[GGA-PBEsol] anti-ThCr2Si2-type BiLa2O2, rhenium on the bismuth site (Re_Bi), 1 in 5: substitution energy = 6.3 eV
[HSE] Hg3CdSe4 [Pmn2_1], phosphorus on the selenium site (P_Se) (site 1 of 3), 1 in 16 (remark: doubtful: it includes the strain energy of another functional's geometry): substitution energy = 1.9 eV
[HSE] Ga2Sc6N [Fm-3m], cadmium on the gallium site (Cd_Ga), 1 in 8: substitution energy = 0.6 eV
[HSE] IrHf2Si2 [C2/m], aluminum on the silicon site (Al_Si), 1 in 12: substitution energy = 0.6 eV